DFT results

We ran r²SCAN+rVV10 on planar-constrained hexagonal h-AlN with 8.33% of the cations replaced by Ca and 8.33% by Si (relaxed lattice parameters and positions (zero stress), one Al₄₀Ca₄Si₄N₄₈ SQS, no configurational averaging) and found that its effective coordination number (ECN) of N is 4.4 and its average bond distance of N to its bonded neighbors is 1.950 angstrom.
When Ca/Hf co-substituted wurtzite GaN with cation-site fractions of 16.7% Ca and 16.7% Hf ((0001) thin film under 0% biaxial strain, one quasirandom Ga₃₂Ca₈Hf₈N₄₈ supercell) is calculated with r²SCAN+rVV10, the effective coordination number (ECN) of N is 3.6 and the average bond distance of N to its bonded neighbors is 1.994 angstrom.
We ran r²SCAN+rVV10 on zinc blende AlN co-doped with 25% Mg and 25% Si on the cation sites (relaxed lattice parameters and positions (zero stress), one Al₂₄Mg₁₂Si₁₂N₄₈ SQS, no configurational averaging) and found that its effective coordination number (ECN) of N is 3.6 and its average bond distance of N to its bonded neighbors is 1.862 angstrom.
When wurtzite Al₀.₇₅Sc₀.₂₅N carrying Zn on the cation sublattice at 4.17% site occupancy and O on the anion sublattice at 4.17% site occupancy (relaxed lattice parameters and positions (zero stress), one Al₃₄Sc₁₂Zn₂N₄₆O₂ SQS, no configurational averaging) is calculated with r²SCAN+rVV10, the effective coordination number (ECN) of N is 3.8, the average bond distance of N to its bonded neighbors is 1.930 angstrom, the effective coordination number (ECN) of O is 3.3 and the average bond distance of O to its bonded neighbors is 1.940 angstrom.
When zinc blende GaN co-doped with 16.7% Ca and 16.7% Hf on the cation sites (relaxed lattice parameters and positions (zero stress), one Ga₃₂Ca₈Hf₈N₄₈ SQS, no configurational averaging) is calculated with r²SCAN+rVV10, the effective coordination number (ECN) of N is 3.6 and the average bond distance of N to its bonded neighbors is 1.996 angstrom.
When Be-doped zincblende Al₀.₇₅Sc₀.₂₅N (18.8% cation substitution) with charge-compensating vacancies on 6.25% of the N sites (relaxed lattice parameters and positions (zero stress), one Al₂₇Sc₁₂Be₉N₄₅ SQS, no configurational averaging) is calculated with r²SCAN+rVV10, the effective coordination number (ECN) of N is 3.6 and the average bond distance of N to its bonded neighbors is 1.871 angstrom.
We ran r²SCAN+rVV10 on Zn/Ta co-doped rocksalt AlN with 16.7% Zn and 8.33% Ta on the cation sites (relaxed lattice parameters and positions (zero stress), one Al₃₆Zn₈Ta₄N₄₈ SQS, no configurational averaging) and found that its effective coordination number (ECN) of N is 5.7 and its average bond distance of N to its bonded neighbors is 2.053 angstrom.
When gallium-doped Al₀.₆₇Sc₀.₃₃N, hexagonal BN-like polymorph with planarity enforced, 50% cation-site doping (relaxed lattice parameters and positions (zero stress), one Ga₂₄Sc₁₆Al₈N₄₈ SQS, no configurational averaging) is calculated with r²SCAN+rVV10, the effective coordination number (ECN) of N is 4.3 and the average bond distance of N to its bonded neighbors is 2.033 angstrom.
When Zn/Hf co-substituted wurtzite AlN with cation-site fractions of 16.7% Zn and 16.7% Hf ((0001) thin film under +1% biaxial strain, one quasirandom Al₃₂Zn₈Hf₈N₄₈ supercell) is calculated with r²SCAN+rVV10, the effective coordination number (ECN) of N is 3.8 and the average bond distance of N to its bonded neighbors is 1.943 angstrom.
When rock-salt Al₀.₆₇Sc₀.₃₃N with 6.25% of the cations replaced by Zn and 2.08% of the N atoms removed for charge neutrality (relaxed lattice parameters and positions (zero stress), one Al₂₉Sc₁₆Zn₃N₄₇ SQS, no configurational averaging) is calculated with r²SCAN+rVV10, the effective coordination number (ECN) of N is 5.7 and the average bond distance of N to its bonded neighbors is 2.096 angstrom.
When wurtzite GaN with Li on 12.5% of the cation sites and Nb on 12.5% of the cation sites (stress-free, one quasi-random Ga36Li6Nb6N48 cell) is calculated with r²SCAN+rVV10, the effective coordination number (ECN) of N is 3.8 and the average bond distance of N to its bonded neighbors is 1.955 angstrom.
We ran r²SCAN+rVV10 on zinc blende Al₀.₇₅Sc₀.₂₅N doped with Si on 18.8% of cation sites, charge-compensated by cation vacancies on 6.25% of cation sites (relaxed lattice parameters and positions (zero stress), one Al₂₄Sc₁₂Si₉N₄₈ SQS, no configurational averaging) and found that its effective coordination number (ECN) of N is 3.3 and its average bond distance of N to its bonded neighbors is 1.874 angstrom.
We ran r²SCAN+rVV10 on planar-constrained hexagonal h-AlN with 4.17% of the cations replaced by Zn and 4.17% by Zr (relaxed lattice parameters and positions (zero stress), one Al₄₄Zn₂Zr₂N₄₈ SQS, no configurational averaging) and found that its effective coordination number (ECN) of N is 4.6 and its average bond distance of N to its bonded neighbors is 1.956 angstrom.
We ran r²SCAN+rVV10 on layered hexagonal (held flat) AlN with Zn on 25% of the cation sites and Hf on 25% of the cation sites (stress-free, one quasi-random Al24Zn12Hf12N48 cell) and found that its effective coordination number (ECN) of N is 4.3 and its average bond distance of N to its bonded neighbors is 2.016 angstrom.
When Zn/Si co-substituted wurtzite GaN with cation-site fractions of 8.33% Zn and 8.33% Si ((0001) thin film under 0% biaxial strain, one quasirandom Ga₄₀Zn₄Si₄N₄₈ supercell) is calculated with r²SCAN+rVV10, the effective coordination number (ECN) of N is 3.8 and the average bond distance of N to its bonded neighbors is 1.922 angstrom.
We ran r²SCAN+rVV10 on zinc blende Al₀.₆₇Sc₀.₃₃N doped with Ge on 18.8% of cation sites, charge-compensated by cation vacancies on 6.25% of cation sites (relaxed lattice parameters and positions (zero stress), one Al₂₀Sc₁₆Ge₉N₄₈ SQS, no configurational averaging) and found that its effective coordination number (ECN) of N is 3.5 and its average bond distance of N to its bonded neighbors is 1.934 angstrom.
When Sr/Ti co-substituted wurtzite AlN with cation-site fractions of 25% Sr and 25% Ti (relaxed lattice parameters and positions (zero stress), one Al₂₄Sr₁₂Ti₁₂N₄₈ SQS, no configurational averaging) is calculated with r²SCAN+rVV10, the effective coordination number (ECN) of N is 3.0 and the average bond distance of N to its bonded neighbors is 1.919 angstrom.
We ran r²SCAN+rVV10 on HfO₂ (polar orthorhombic, No. 29) doped with Ta on 12.5% of cation sites and N on 6.25% of anion sites (relaxed lattice parameters and positions (zero stress), one Hf₂₈Ta₄O₆₀N₄ SQS, no configurational averaging) and found that its effective coordination number (ECN) of N is 3.8 and its average bond distance of N to its bonded neighbors is 2.097 angstrom.
We ran r²SCAN+rVV10 on Mg/Si co-substituted wurtzite GaN with cation-site fractions of 16.7% Mg and 16.7% Si (relaxed lattice parameters and positions (zero stress), one Ga₃₂Mg₈Si₈N₄₈ SQS, no configurational averaging) and found that its effective coordination number (ECN) of N is 3.7 and its average bond distance of N to its bonded neighbors is 1.904 angstrom.
We ran r²SCAN+rVV10 on zinc blende Al₀.₇₅Sc₀.₂₅N doped with 8.33% Y on the cation sites (relaxed lattice parameters and positions (zero stress), one Al₃₂Sc₁₂Y₄N₄₈ SQS, no configurational averaging) and found that its effective coordination number (ECN) of N is 3.7 and its average bond distance of N to its bonded neighbors is 1.956 angstrom.
When zinc blende Al₀.₇₅Sc₀.₂₅N doped with 8.33% Lu on the cation sites (relaxed lattice parameters and positions (zero stress), one Al₃₂Sc₁₂Lu₄N₄₈ SQS, no configurational averaging) is calculated with r²SCAN+rVV10, the effective coordination number (ECN) of N is 3.8 and the average bond distance of N to its bonded neighbors is 1.954 angstrom.
When wurtzite GaN with Ca on 8.33% of the cation sites and Ta on 4.17% of the cation sites (stress-free, one quasi-random Ga42Ca4Ta2N48 cell) is calculated with r²SCAN+rVV10, the effective coordination number (ECN) of N is 3.8 and the average bond distance of N to its bonded neighbors is 1.958 angstrom.
We ran r²SCAN+rVV10 on Zn/W co-substituted wurtzite AlN with cation-site fractions of 12.5% Zn and 4.17% W (relaxed lattice parameters and positions (zero stress), one Al₄₀Zn₆W₂N₄₈ SQS, no configurational averaging) and found that its effective coordination number (ECN) of N is 3.9 and its average bond distance of N to its bonded neighbors is 1.899 angstrom.
We ran r²SCAN+rVV10 on Sr/Sn co-substituted wurtzite GaN with cation-site fractions of 25% Sr and 25% Sn (relaxed lattice parameters and positions (zero stress), one Ga₂₄Sr₁₂Sn₁₂N₄₈ SQS, no configurational averaging) and found that its effective coordination number (ECN) of N is 3.1 and its average bond distance of N to its bonded neighbors is 2.016 angstrom.